We ran r2SCAN on a (10-10)-oriented surface of ScInAl2O6 in P-3m1 and found that its surface energy is 1.52 J/m2.
When a (110)-oriented surface of ordered Na0.875Li0.125 in P4/nmm is calculated with r2SCAN, the surface energy is 0.25 J/m2.